At the N12 level, AuO3Ta [R-3c, no. 167] shows an incompressibility of 217 GPa.
According to PET-OMat-S (machine-learned potential), Ge2La2ScZr [Immm, no. 71] has an incompressibility of 59 GPa.
According to PET-OMat-S (machine-learned potential), CoFe2Ge [P4/mmm, no. 123] has an incompressibility of 151 GPa.
At the GGA-PBEsol level, CaCu2Ga2Sc [P-3m1, no. 164] shows an incompressibility of 72 GPa.
At the PET-OMat-S (machine-learned potential) level, Y4PAsBi2 [P2/m] shows an incompressibility of 64 GPa.
At the GGA-PBEsol level, MoSi2-type Al2Fe [I4/mmm, no. 139] shows an incompressibility of 157 GPa.
At the GGA-PBEsol level, Cd4ZnS4Se [R3m] shows an incompressibility of 62 GPa.
At the GGA-PBEsol level, BrI5LiNa2Y [P1, no. 1] shows an incompressibility of 10 GPa.
According to PET-MAD-S 1.6 (machine-learned potential), S8Sn2TiW [C2/m, no. 12] has an incompressibility of 40 GPa.
At the MACE-MPA-0 (machine-learned potential) level, IrMo2Rh [I4/mmm, no. 139] shows an incompressibility of 311 GPa.
According to GGA-PBEsol, As3Be4Na4P [I4mm, no. 107] has an incompressibility of 48 GPa.
At the GGA-PBEsol level, AsHMg2 [R-3m, no. 166] shows an incompressibility of 43 GPa.
According to GGA-PBEsol, Mo4TaTi [P-3m1, no. 164] has an incompressibility of 236 GPa.
At the PET-OMat-S (machine-learned potential) level, CoMn3 [Pm-3m, no. 221] shows an incompressibility of 144 GPa.
At the SevenNet-l3i5+D3(BJ) (machine-learned potential) level, SnSi3O8 [P-4] (remark: doubtful: the cell is unstable against strain in DFT) shows an incompressibility of 23 GPa.
At the LDA level, Bi2GeSe4 [R3m, no. 160] shows an incompressibility of 40 GPa.